At the HISS level, N-for-O substitution with extra F near the interface of a-SiO2 capping a-InGaZnO4 (model 2) (3.5 Å from interface 1 on the amorphous InGaZnO4 side) (remark: one site in one model; a metastable level in HSE06; the glass itself may hold the carrier; includes a wider rearrangement of the stack; the same calculation in HSE06 missed its lab check) shows a transition level above valence band of amorphous InGaZnO4 (+1/0) of 3.37 eV and a transition level above valence band of amorphous InGaZnO4 (0/-1) of 2.97 eV.

At the HSE06 level, oxygen interstitial close to the amorphous Al2O3/amorphous InGaZnO4 interface (5.3 Å into the amorphous InGaZnO4 from interface 2, bonded to 1 Ga + 1 O + 1 Zn at charge +2, bonded to 1 Ga + 2 In at charge -2) (remark: one site in one model; a metastable level; the glass itself may hold the carrier; this method missed its lab check) shows a transition level above valence band of amorphous InGaZnO4 (0/-1) of 2.22 eV, a transition level below conduction band of amorphous InGaZnO4 (0/-1) of 0.41 eV, a transition level above valence band of amorphous Al2O3 (0/-1) of 2.14 eV and a transition level below conduction band of amorphous Al2O3 (0/-1) of 3.30 eV.

According to HISS, interstitial O near the interface of amorphous HfO2 on amorphous InGaZnO4 (3.9 Å into the amorphous HfO2 from interface 1, bonded to 3 Hf + 1 O at charge +2, bonded to 3 Hf at charge -2) (remark: one site in one model; a metastable level in HSE06; the glass itself may hold the carrier; not converged with the cell's size; the same calculation in HSE06 missed its lab check) has a transition level above valence band of amorphous InGaZnO4 (0/-1) of 3.18 eV.